Computed values

crystal, symmetry, functional, unit-cell parameter a [Å], length of lattice vector b [Å], c-axis lattice parameter [Å]
KGeF2Cl, P21/m, DFT (r2SCAN), 5.568, 5.945, 7.029